First-principles data

According to HSE06 hybrid DFT, a Ga vacancy defect paired with a B dopant on a Ga site in GaAs (charge 0, spin 3/2, about Cs symmetry, nucleus: As with 3 Ga at 2.46 Å, 3.89 Å from the atom with the most spin, mean of 2 alike) (remark: the ground state is unsure; the isotropic part lacks core polarization; in a test radical the isotropic part was over 25% off the all-electron value) has a ⁷⁵As isotropic hyperfine coupling constant a_iso of 158 MHz and a ⁷⁵As anisotropic HFCC (A∥ − A_iso)/2 of 38.0 MHz.